Simulation summary

orthorhombic copper(I) dicyanamide in Cmcm, uniaxial strain ∥ [001]: +2% / rev-vdW-DF2 (remark: doubtful) / hole effective mass (harmonic mean over directions): 1.101 m_0
monoclinic CdLiKSe2 in C2/m / LDA / hole effective mass (harmonic mean over directions): 0.524 m_0